Bi12HfO20 (P1, No. 1) / r²SCAN / net moment 0.00 μB/atom
Ac2TiO5 (Pnma) / r²SCAN / volume 16.7 Å³/atom